Simulation summary

Task: estimate the r2SCAN meta-GGA result for CoPd2PtSe6 (space group R-3, No. 148).
Answer: density of states within about 0.2 eV of the Fermi energy 0.500 states/eV per atom

Task: estimate the BEEF-vdW result for Ta2Sn3Te10 (space group P-3m1, No. 164).
Answer: density of states within about 0.4 eV of the Fermi energy 0.627 states/eV per atom

Task: estimate the r2SCAN meta-GGA result for CuHg2GaSe4 (space group Cm, No. 8).
Answer: ⟨dNN⟩ (Ga site, 4-fold coordination) 2.489 Å

Task: estimate the r2SCAN meta-GGA result for KNi2Sb2P2 (space group Immm) (+4.5% shear strain between [010] and [001]).
Answer: density of states within about 0.2 eV of the Fermi energy 0.399 states/eV per atom, E_strain 2.856 meV per atom and shear stress τ 0.847 GPa